| Compound | Space group | System | Theory | Result |
|---|---|---|---|---|
| monoclinic CaCdCl4 | No. 12 | two-dimensional crystal, layer number N = 1 | PBE+D3(BJ) | enthalpy of formation -1.81 eV/atom |
| orthorhombic Au2Ag | No. 71 | neutral silver vacancy (V(Ag)), simulation box of 27 atoms | PBEsol | average outward breathing displacement of the defect's nearest neighbours -0.041 Å; maximum change in position of a host atom 0.054 Å |